DFT results

Within HSEsol, Ca5Ag4Zn(101) (#123) (10.7 Å thick film) (remark: doubtful: it includes the strain energy of another functional's geometry) is found to have an E_surf of 0.85 J/m². The Mn_Si defect in CdI2-type SiS2 (1 out of 9) was studied in r2SCAN+rVV10, where its net spin magnetisation per cell equals 3 μB and its largest on-site spin moment equals 3.104 μB. The Fe_Cu defect in Cu2CdSnTe4 (#121) (1 out of 8) was studied in DFT (r2SCAN), where its theoretical largest gap near EF equals 0.258 eV and its theoretical gap between the highest occupied and lowest unoccupied levels equals 0.000 eV. As substituting for O (4-fold site) in Ca2SnO4 (Pbam) (1 in 16) was studied in MACE-MPA-0 (machine-learned potential), where its substitution energy E_sub equals 6.02 eV.